DFT results

Task: estimate the r2SCAN result for Pt3ZnPbSb (space group P21/m).
Answer: crystallographic density D_x 13.74 g/cc and avg. NN distance r_NN 2.662 Å